In4S3 (space group Pnnm) by phonons at Γ and the response to a field (r²SCAN+rVV10) → low-frequency dielectric constant used as input to AMSET 24.9, effective polar-optical-phonon (POP) energy 21 meV
In2AgAsTe2 (space group Cc), temperature: 600, bands: hse06, carriers: electrons, doping: 19 by phonons at Γ and the response to a field (r²SCAN+rVV10) → low-frequency dielectric constant used as input to AMSET 14.4, effective polar-optical-phonon (POP) energy 19 meV
K2ZnTe2 (space group Ibam) by phonons at Γ and the response to a field (r²SCAN) → low-frequency dielectric constant used as input to AMSET 8.3, effective polar-optical-phonon (POP) energy 19 meV
In2Zn3Se6 (space group R3) by phonons at Γ and the response to a field (r²SCAN) → low-frequency dielectric constant used as input to AMSET 10.3, effective polar-optical-phonon (POP) energy 24 meV
antiperovskite BiCa3N (space group Pm-3m), temperature: 600, bands: hse06, carriers: electrons, doping: 19 by phonons at Γ and the response to a field (r²SCAN) → low-frequency dielectric constant used as input to AMSET 24.1, effective polar-optical-phonon (POP) energy 35 meV
Pb2Te3 (space group C2/c), temperature: 600, carriers: holes, doping: 19 by phonons at Γ and the response to a field (r²SCAN+rVV10) → low-frequency dielectric constant used as input to AMSET 75.1, effective polar-optical-phonon (POP) energy 12 meV
ZnSbO2Cl (space group P21/m) by phonons at Γ and the response to a field (r²SCAN+rVV10) → low-frequency dielectric constant used as input to AMSET 15.9, effective polar-optical-phonon (POP) energy 47 meV
NbNaSe2 (space group P63/mmc) by phonons at Γ and the response to a field (r²SCAN+rVV10) → low-frequency dielectric constant used as input to AMSET 13.1, effective polar-optical-phonon (POP) energy 29 meV
HgSiN2 (space group Pna21) by phonons at Γ and the response to a field (r²SCAN) → low-frequency dielectric constant used as input to AMSET 16.8, effective polar-optical-phonon (POP) energy 50 meV
alpha-VBiPbO5 by phonons at Γ and the response to a field (r²SCAN+rVV10) → low-frequency dielectric constant used as input to AMSET 26.5, effective polar-optical-phonon (POP) energy 42 meV
1T-SnS2 by phonons at Γ and the response to a field (r²SCAN+rVV10) → low-frequency dielectric constant used as input to AMSET 13.1, effective polar-optical-phonon (POP) energy 39 meV
Al2CO (space group R-3m) by phonons at Γ and the response to a field (r²SCAN) → low-frequency dielectric constant used as input to AMSET 14.5, effective polar-optical-phonon (POP) energy 90 meV